Task: estimate the r2SCAN+rVV10//rev-vdW-DF2 result for CHOH on the (110) surface of molybdenum precovered with 10.7 oxygen atoms per nm² (simulation cell of 1.12 nm² in the surface plane) (remark: the same calculation in rev-vdW-DF2 missed its lab check on clean surfaces; the layer has a lower arrangement that the search missed).
Answer: formation energy relative to CH₄(g), H₂O(g) and H₂(g) 1.20 eV

Q: What does harmonic transition-state theory on optB88-vdW//rev-vdW-DF2 give for the decomposition of chemisorbed or physisorbed SiCl₃F to surface-bound SiCl₃ and F on Co/Si-terminated CoSi(100) (remark: the same calculation in rev-vdW-DF2 missed its lab check on barriers; DFT didn't follow the whole path)?
A: The log10(kf/s⁻¹) at 200 °C is 8.3, the log10(kf/s⁻¹) at 300 °C is 9.1, the log10(kf/s⁻¹) at 400 °C is 9.6, the base-10 logarithm of the per-site reverse rate constant in s⁻¹ at 300 °C and unit coverages is 2.6 and the base-10 logarithm of the reactive sticking coefficient at 300 °C is -1.9.

Task: estimate the scalar-relativistic CCSD(T) result for a free pair of neutral hafnium and bismuth atoms (lowest electronic state found, relative to the separated-atom limit) (remark: not checked against measurements; lacks spin-orbit coupling, which matters here).
Answer: interatomic potential energy U(r) at r = 2 Å 3.591 eV, interatomic potential energy U(r) at r = 2.2 Å -0.435 eV and interatomic potential energy U(r) at r = 2.4 Å -1.991 eV

Q: What does PW6B95-D3(BJ)//ωB97X-D3(BJ) give for the homogeneous gas-phase protolytic reaction between InF₃ and HI producing InF₂I and HF?
A: The enthalpy change of the reaction at 298 K is -98.7 kJ/mol.

Task: estimate the PBE0-D3(BJ) result for the gas-phase reaction ZrI4 + HF → ZrFI3 + HI.
Answer: absolute value of the TS imaginary frequency 635 cm⁻¹, F-H distance of the breaking bond at the TS 1.258 angstrom, Zr-I distance of the breaking bond at the TS 3.102 angstrom, transition-state I-H bond length (bond being formed) 1.804 angstrom and transition-state Zr-F bond length (bond being formed) 2.059 angstrom

Q: What does DFT-HSE06 give for Cr on Ga's site in wurtzite GaN (P63mc) (charge 0, spin 3/2, about C1 symmetry, nucleus: Ga with 4 N at 1.94 to 1.95 Å, 3.21 Å from the atom with the most spin) (remark: the isotropic part lacks core polarization)?
A: The smallest-magnitude principal value of the ⁶⁹Ga hyperfine tensor is 28.0 MHz, the middle principal value of A(⁶⁹Ga) by magnitude is 28.6 MHz and the principal value of A(⁶⁹Ga) with the greatest magnitude is 32.7 MHz.

Q: What does ωB97M-V without VV10//ωB97X-D3(BJ) give for gaseous InMe2(CH2tBu) (name: dimethyl(neopentyl)indium)?
A: The net dipole moment is 0.25 D.

Q: What does LAK on r2SCAN geometries give for an O atom (of a hydroxyl; neighbours Ga at 1.89 Å (which has 4 O), In at 2.31 Å (6 O); H at 1.003 Å; 1.0 Å from the defect) at interstitial H (charge -1; as a hydroxyl; nearest metals Ga at 2.3 Å, In at 2.5 Å, Ga at 2.6 Å, In at 2.8 Å and Ga at 2.9 Å) in amorphous In-Ga-Zn-O (In:Ga:Zn = 1:2:1) (remark: such values missed their lab check; a learned potential made the glass; it may ionize in a larger cell; metals trap two of the electrons, and in HSE06 such forms are almost never as stable as charge +1; includes a lasting rearrangement of the glass)?
A: The oxygen-17 quadrupolar coupling C_Q is 5.92 MHz and the asymmetry ηQ of the quadrupole coupling tensor is 0.47.

Q: What does ωB97M-V//ωB97X-D3(BJ) give for the gas-phase dissociative electron attachment e⁻ + NbO(OMe) → Nb(OMe)⁻ + O (remark: not checked against measurements)?
A: The minimum energy thermochemically required for the reaction at 0 K is 6.71 eV.

Task: estimate the rev-vdW-DF2 result for the band of the rock of CH3 bonded to N (mixed with the rock of CH3 bonded to C; the higher in wavenumber of 2 such; 2 modes per cell) at the reacting site after the step N-H* + Hf(NEtMe)4 → N-Hf(NEtMe)3* + HNEtMe on α-cristobalite SiO₂(101) surface with 4.9 NH₂/nm² (lateral cell size 1.6 nm²) (remark: not checked against measurements; one of several forms of this termination; the product may have lower forms).
Answer: infrared intensity per cell for polarization perpendicular to the surface 1.7 km/mol

Task: estimate the r2SCAN-D4//rev-vdW-DF2 result for solid Sn(C10H22Se2)Cl4 (C10H22Se2 has SMILES CCCC[Se]CC[Se]CCCC) (crystal of discrete molecules packed in C2/c, 2 f.u. in the primitive cell) (remark: the same calculation in rev-vdW-DF2 missed its lab check on differences between like compounds).
Answer: sublimation energy excluding zero-point and thermal contributions 167.9 kJ/mol, solid-to-gas enthalpy change at 298 K 163.6 kJ/mol and D4 term of the sublimation energy excluding zero-point and thermal effects 78.7 kJ/mol

Task: estimate the DFT-PBEsol result for CuGe₆La₂ (Amm2, no. 38) (r²SCAN geometry, b < a < c setting).
Answer: product of bulk resistivity and electron mean free path for current along a, with constant mean free path 21.6 ×10⁻¹⁶ Ω m², ρ₀λ product along b (constant mean free path approximation) 19.1 ×10⁻¹⁶ Ω m², ρ₀λ product along c (constant mean free path approximation) 49.9 ×10⁻¹⁶ Ω m² and resistivity times electron mean free path (same λ for all states, from the directional mean of the conductivity) 25.3 ×10⁻¹⁶ Ω m²